Within ωB97M-V/SMD//B3LYP-D4, the aqueous cleavage of the Si-Si bond of Si(OH)-Si at a corner of a ten-atom cage cut from silicon and capped with H, as on a (111) face (a cluster model of silicon) by HF2⁻ with NH4⁺ (3 further explicit waters, etchant at 1 mol/L, its parts already together, associative path) (remark: this method missed its lab check) is found to have an electronic energy of the reactant complex relative to the separated reactants of -39.5 kJ/mol, an electronic energy of the first transition state relative to the separated reactants (Si-F forms) of -8.9 kJ/mol, an electronic energy of the first intermediate relative to the separated reactants (adduct) of -19.7 kJ/mol, an electronic energy of the second intermediate relative to the separated reactants (with the bond broken and a new group on the center) of -1.9 kJ/mol, an electronic energy of the third transition state relative to the separated reactants (2 H transfers) of 27.4 kJ/mol and an electronic energy of the product complex relative to the separated reactants of -114.0 kJ/mol. Within HSE06, Al on In's site next to Zn on In's site in bixbyite In2O3 [Ia-3] (charge 0, spin 1/2, on the In site with 6 O at a mean 2.18 Å and the In site with 6 O at a mean 2.19 Å, about C1 symmetry, nucleus: O with 1 Al at 1.91 Å and 2 In at 2.21 to 2.23 Å, 2.61 Å from the atom with the most spin) (remark: a lower, rearranged state exists) is found to have a principal ¹⁷O hyperfine value (smallest in size) of -0.14 MHz, a principal ¹⁷O hyperfine value (middle in size) of -0.24 MHz, a principal ¹⁷O hyperfine value (largest in size) of -54.1 MHz and a core-polarization part of the isotropic ¹⁷O hyperfine coupling of 15.5 MHz. the reaction Al(Cp)* → Al* + (Cp)* on Al-terminated NiAl(100) was studied in RPBE//rev-vdW-DF2 (remark: the barrier may be far too high, as the path may not begin at the reactant's lowest pose), where its energy of the transition state relative to the gas-phase reactant equals -0.87 eV. Al on Ga's site next to Mn on Ga's site in wurtzite GaN [P63mc] (charge -1, spin 5/2, about C1 symmetry, nucleus: Ga with 4 N at 1.90 to 1.96 Å, 3.2 Å from the atom with the most spin) was studied in PBEsol on HSE06 geometries, where its quadrupole coupling eQVzz/h of ⁶⁹Ga equals -11.8 MHz and its net spin on the atom (in its Voronoi cell) equals 0.014 electrons. Within r²SCAN+rVV10 + harmonic transition-state theory on rescaled r²SCAN geometries and vibrations, migration of the He interstitial in nickel disilicide (NiSi2) [Fm-3m, #225] (via a kick-out step in which He replaces a lattice Si atom) (remark: not checked against measurements; a lower path may have been missed) is found to have a log10 of the diffusivity in m²/s (100 °C) of -51.7, a log10 of the diffusivity in m²/s (400 °C) of -31.0, a log10 of the diffusivity in m²/s (800 °C) of -21.3, an activation energy of diffusion (Arrhenius slope at 400 °C) of 3.44 eV and a log10 of the diffusion prefactor D0 in m²/s (400 °C) of -5.2. Within HSE06, Ta on Si's site in 4H-SiC [P63mc] (4H polytype, charge 0, spin 1/2, on the quasi-cubic site of Si, about C1 symmetry, nucleus: Si with 4 C at 1.85 to 1.89 Å, 3.18 Å from the atom with the most spin, mean of 2 alike) (remark: not fully relaxed; the isotropic part lacks core polarization) is found to have a principal ²⁹Si hyperfine value (smallest in size) of -28.1 MHz, a principal ²⁹Si hyperfine value (middle in size) of -28.4 MHz and a principal ²⁹Si hyperfine value (largest in size) of -32.9 MHz. the reaction Ir(Me-amd)(CO)2* → Ir(CO)2* + Me-amd* on Ir(111) precovered with 5.6 NH per nm² (1.61 nm² cell, Me-amd: N,N'-dimethylacetamidinate) was studied in rev-vdW-DF2 (remark: the layer has a lower arrangement that the search missed; the layer rearranges into a higher form than its reference, and a lower one may exist; the search may have missed a lower arrangement of the layer), where its Ir-N distance in the transition state (breaking bond) equals 2.32 Å, its magnitude of the transition state's imaginary frequency (rigid slab) equals 54 cm-1, its net Bader charge on the adsorbate in the transition state equals -0.65 e and its zero-point correction to the forward barrier equals -0.05 eV. Within HSE06 (partly with r²SCAN force constants) + T-matrix, Sr on In's site in ZnInGaO4 [R3m] (ordered model, charge -1) (remark: not checked against measurements; the defect's scattering is probably a little low; a charged defect's resonance can depend on the cell's size; the real, disordered material conducts heat much less well) is found to have a lowest resonant phonon-scattering frequency (sharp or broad, from the scattering phase shifts) of 2.1 THz. the gas-phase dissociative electron attachment e⁻ + LaPhCl2 → LaCl2 + Ph⁻ was studied in r²SCAN-D4//ωB97X-D3(BJ) (remark: not checked against measurements), where its thermochemical threshold energy at 0 K equals 2.28 eV. Within optB88-vdW//rev-vdW-DF2, the reaction MoCl4* → MoCl3* + Cl* on Mo(110) precovered with 10.7 CO per nm² (1.12 nm² cell) (remark: the same calculation in rev-vdW-DF2 missed its lab check on clean surfaces' barriers; it may split as it lands; a ligand has nearly left the adsorbed molecule; the saddle has no imaginary mode on a rigid slab) is found to have an activation barrier from the adsorbed reactant of 0.70 eV. Within RPBE//r²SCAN+rVV10, the reaction N-H* + Al(OMe)3 → N-Al(OMe)2* + MeOH (first ligand exchange) on β-Si3N4(0001) functionalized with 6.0 NH2 and 6.0 NH per square nanometer (calculated in a cell of 1.50 square nanometers) (remark: not checked against measurements) is found to have an adsorption energy before reaction (negative if bound) of -0.88 eV, a reaction energy (from the separated reactants to the separated products) of 0.30 eV, a reaction energy (from the separated reactants to the separated products, at the best site found) of -0.05 eV, a reaction energy (from the separated reactants to the adsorbed products, before desorption) of 0.67 eV and a desorption energy of the gaseous product of -0.36 eV. the reaction Ru(Me-amd)2(CO)2* → Ru(Me-amd)2(CO)* + CO* on Ru(0001) precovered with 3.8 NH per nm² (1.59 nm² cell, Me-amd: N,N'-dimethylacetamidinate) was studied in RPBE//rev-vdW-DF2 (remark: the reactant is unbound in this method, so this means little), where its activation barrier from the adsorbed reactant equals 0.36 eV. An Al–Ti defect pair (Al_Hf–Ti_Hf) in HZO (HfZrO4) [Pc, #7] (polar orthorhombic phase, Hf and Zr in alternate (001) planes, charge 0, spin 1/2, about C1 symmetry, nucleus: O with 1 Ti at 1.84 Å, 1 Zr at 2.26 Å and 1 Hf at 2.37 Å, 2.77 Å from the atom with the most spin) was studied in HSE06 (remark: a lower, rearranged state exists), where its isotropic ¹⁷O hyperfine coupling a equals -7.06 MHz, its axial ¹⁷O hyperfine coupling b (A∥ = a + 2b) equals -5.73 MHz, its quadrupole coupling eQVzz/h of ¹⁷O equals 1.91 MHz, its field-gradient asymmetry η equals 0.32, its net spin on the atom (in its Voronoi cell) equals 0.033 electrons and its net s spin on the atom (in its PAW sphere) equals 0.001 electrons. Within HSE06 on r²SCAN geometries, an O atom (neighbours Ga at 1.87 Å (which has 4 O), In at 2.19 Å (5 O), In at 2.26 Å (3 O), In at 2.29 Å (6 O); 2.47 Å from the defect) at an O vacancy with one H 2.7 Å away (charge -1; as H on metal; the missing O was bonded to 2 In and 1 Ga; the metals nearest to the vacant site are In at 1.5 Å, Ga at 1.7 Å, In at 2.9 Å, Zn at 3.2 Å and In at 3.3 Å) in amorphous 3:1:1 indium-gallium-zinc oxide (remark: such values missed their lab check; a learned potential made the glass; metals trap two of the electrons, and in HSE06 such forms are almost never as stable as charge +1; includes a lasting rearrangement of the glass) is found to have a quadrupole coupling C_Q of ¹⁷O of 2.62 MHz and a field-gradient asymmetry η of 0.39. wurtzite GaN with Be on 16.7% of the cation sites and Ge on 16.7% of the cation sites (stress-free, one quasi-random Ga32Be8Ge8N48 cell, uniform polarization reversal through the layered hexagonal structure) was studied in PBEsol (remark: not checked against measurements), where its switching barrier equals 444.9 meV per formula unit, its energy of the reversed state relative to the start, with the dopants left in place equals 1.5 meV per formula unit and its spontaneous polarization (half the charge switched along c) equals 139.7 μC/cm². I bound to the Ti vacancy in titanium disilicide (TiSi2) [Fddd, #70] (I with 4 Ti and 10 Si neighbors, one Si leaving its site to form the antisite Si_Ti, incl. vacancy formation, μ_I from I2(g), μ_Ti from pure Ti) was studied in r²SCAN (remark: not checked against measurements), where its solution energy (without zero-point energy) equals 6.59 eV and its solution energy (with zero-point energy) equals 6.62 eV. Within PBEsol, gadolinium-doped Hf0.75Zr0.25O2, antipolar orthorhombic phase (Pbca), 6.25% of cation sites doped, 1.56% of oxygen sites vacant as compensation (cell and ions relaxed to zero stress, single Hf23Zr7Gd2O63 SQS cell) (remark: not checked against measurements) is found to have a shortest edge of the pseudocubic cell of 5.033 Å, a middle edge of the pseudocubic cell of 5.078 Å and a longest edge of the pseudocubic cell of 5.243 Å. Lu on the Hf site in monoclinic hafnium oxide [P21/c, #14] (charge 0, spin 1/2, about C1 symmetry, nucleus: O with 3 Hf at 2.04 to 2.20 Å, 2.69 Å from the atom with the most spin) was studied in HSE06 (remark: a lower, rearranged state exists), where its principal ¹⁷O hyperfine value (smallest in size) equals -0.48 MHz, its principal ¹⁷O hyperfine value (middle in size) equals -0.97 MHz, its principal ¹⁷O hyperfine value (largest in size) equals -33.5 MHz and its core-polarization part of the isotropic ¹⁷O hyperfine coupling equals 9.19 MHz. NH2 adsorbed on Ge(110), with one H on each top Ge atom (coverage 0.74 per nm², intact) was studied in HSE06-D3//r²SCAN+rVV10 (remark: not checked against measurements; at best metastable, as a reacted form is lower in r2SCAN+rVV10; a bond of the surface opens), where its adsorption energy (negative if bound) equals -0.98 eV. Within DD-PBE0 on HSE06 geometries, Ag on the Al site in wurtzite aluminum nitride [P63mc, #186] (charge -1, spin 1/2, about C3v symmetry, nucleus: Ag with 4 N at 2.14 to 2.18 Å, part of the defect, 2.14 Å from the atom with the most spin) (remark: transition-metal guests' couplings missed their lab check; the orbital term is left out, and may be large) is found to have an axial ¹⁰⁷Ag hyperfine coupling b (A∥ = a + 2b) of -28.4 MHz. Within rev-vdW-DF2//r²SCAN+rVV10, HBr on hydroxylated α-Al2O3(0001) (5.1 terminal OH, 5.1 bridging OH per nm²) (adsorbed without dissociation, 0.73/nm²) (remark: not checked against measurements; at best metastable, as a reacted form is lower in r2SCAN+rVV10) is found to have an adsorption energy (negative if bound) of -0.24 eV. Within binary-encounter-Bethe (BEB) theory on G0W0 levels//ωB97X-D3(BJ), gaseous TaH2F3 (name: trifluorodihydridotantalum) (remark: not checked against measurements) is found to have a total electron-impact ionization cross section at 100 eV of 8.36 Å², a total electron-impact ionization cross section at 200 eV of 7.39 Å², a total electron-impact ionization cross section at 500 eV of 4.76 Å² and a total electron-impact ionization cross section at 1000 eV of 3.00 Å². Within r²SCAN+rVV10, wurtzite GaN co-doped with Mg (16.7% of cation sites) and Sn (16.7% of cation sites) (cell and ions relaxed to zero stress, single Ga32Mg8Sn8N48 SQS cell) (remark: not checked against measurements) is found to have an electromechanical coupling kt² of 3.6 %. gaseous Ru(CO)2(tBu-dad) (name: dicarbonyl(1,4-di-tert-butyl-1,4-diazabutadiene)ruthenium) was studied in ωB97M-V//ωB97X-D3(BJ) (remark: a ground state's spin is unsure), where its N 2p share of the orbital emptied by vertical ionization equals 48 %, its C 2p share of the orbital emptied by vertical ionization equals 41 %, its share of the orbital emptied by vertical ionization that lies outside the free atoms' occupied shells equals 5 % and its root-mean-square radius of the orbital emptied by vertical ionization equals 2.1 Å. Within r²SCAN, an extra Au atom in amorphous Ru72B28 (relaxed from the largest voids, mean over sites) (remark: this method missed its lab check; a learned potential made the glass; some hops end in hardly any well; single hops understate the barrier to diffusion) is found to have a barrier of the easiest single hop of 2.39 eV. A Ga–Mg defect pair (Ga_Si–Mg_Si) in quartz (silica) [P3221, #154] (most favourable atomic arrangement for each defect charge) was studied in DD-r²SCAN (remark: depends on the cell's size; not checked against measurements), where its lowest principal value of the elastic dipole (positive if it expands the crystal) (charge -1, Fermi level at the valence band top) equals -9.9 eV, its middle principal value of the elastic dipole (positive if it expands the crystal) (charge -1, Fermi level at the valence band top) equals 12.2 eV and its highest principal value of the elastic dipole (positive if it expands the crystal) (charge -1, Fermi level at the valence band top) equals 16.9 eV. Interstitial C in Hf [P63/mmc] (most stable site, C next to 6 Hf, C taken from CH4 with release of H2) was studied in RPBE on rescaled r²SCAN geometries (remark: the same calculation in r2SCAN missed its lab check on heats of solution), where its solution energy (without zero-point energy) equals -0.44 eV and its solution energy (with zero-point energy from r2SCAN) equals -0.98 eV. chromium at the coincidence-lattice interface of rhodium (111) with the titanium-terminated (111) face of TiN (Γ = 1/1.00 atoms/nm², 16:13 interface supercell, twisted by 13.9°, TiN lattice strained -0.4% and -0.4%) was studied in PBEsol (remark: the same calculation in r2SCAN missed its lab check; an idealized interface, with no sites tried inside the TiN; the conductor would break within itself first), where its Rice-Wang change in the work of separation per solute atom (negative if embrittling) (solute on the Rh fracture surface) equals -0.42 eV. Within r²SCAN+rVV10//rev-vdW-DF2, SiH2Cl2* → SiHCl2* + H* on the Si-terminated NbSi2(10-12) surface with 7.8 CH3O/nm² preadsorbed (1.53 nm² of surface per periodic cell) (remark: not checked against measurements; the surface itself rearranges; an adsorbed state may be short-lived; it may split as it lands) is found to have a reaction energy (each species adsorbed separately) of 0.71 eV. the gas-phase reaction CH3CH2NCH2 → C2H4 + CH2NH was studied in ωB97M-V//PBE0-D3(BJ) (remark: not checked against measurements), where its reaction enthalpy at 298 K equals 91.3 kJ/mol. Within harmonic transition-state theory on r²SCAN+rVV10//rev-vdW-DF2, the reaction Ta(NH3)Cp(CO)2* → TaCp(CO)2* + NH3* on N-terminated ε-TaN(10-11) (remark: the same calculation in rev-vdW-DF2 missed its lab check on barriers; a pose with a barely broken bond is lower; further bonds break past the saddle) is found to have a log10 of the backward rate constant in s⁻¹ (300 °C, per site at unit coverages) of 0.7. one N atom replacing one O atom in amorphous In-Ga oxide (In:Ga atomic ratio 1:5) (at an O site with original Ga–O bond lengths of 1.84, 1.91 and 1.95 Å) was studied in HSE06 (remark: a learned potential made the glass; not checked against measurements, and a related check on crystals missed; a single hole may be bound too weakly; one site in one model), where its transition level below conduction band (+1/0) equals 1.35 eV, its transition level below conduction band (0/-1) equals 1.31 eV, its transition level above valence band (+1/0) equals 1.72 eV and its transition level above valence band (0/-1) equals 1.76 eV.